r2SCAN+rVV10 run on InZn2CuSe4 (space group I-42m) finished: shear modulus G = 26 GPa, E-modulus = 69 GPa
hybrid DFT (HSE06) run on Ba3Ir2O9 (space group R-3c) finished: computed direct band gap = 2.35 eV
DFT (r2SCAN) run on Sn3Rh2Li3 (space group Pn-3m) finished: magnetization M = 0.00 μB/atom
r2SCAN+U+rVV10 run on SnTi3O8 (space group P2) finished: shear modulus G = 96 GPa, E-modulus = 251 GPa
DFT (r2SCAN) run on Ga6Ni4Y (space group P-6m2), (11-20)-oriented surface, NSP calculation finished: vacuum work function = 4.35 eV
DFT-PBEsol run on In2ZnY3 (space group P4/mmm), (1 0 2)-oriented surface finished: surface energy σ = 1.20 J m-2
the RPA on formation and cohesion (on r2SCAN's orbitals) run on Mg3In5 (space group I4/mmm) (remark: from fcc In) finished: E_f (RPA) = -0.068 eV/atom
r2SCAN disordered spins run on Mn5Co3 (space group Cmmm), transition: Curie finished: TC^MFA (disordered spins) = 2035 K
DFT (HSE06) run on Al3CrO6 (space group R3), start: HSE06 finished: energy gap Eg of the HSE06 starting point for one-shot GW = 5.48 eV
PBEsol+DMFT at 600 K, paramagnetic run on Fe5P4O16 (space group P-1), double counting: following, bands: pbesol, kelvin: 600 finished: DMFT long-time local moment along one axis in the paramagnetic state, maximum over sites = 4.79 μB, largest single-axis instantaneous local moment from dynamical mean-field theory = 4.81 μB
DFT (r2SCAN) run on Al3Nd2Si (space group Pmm2) finished: shear modulus G = 58 GPa, E-modulus = 139 GPa
r2SCAN+rVV10 run on orthorhombic MgSiN2 finished: magnetization M = 0.00 μB/atom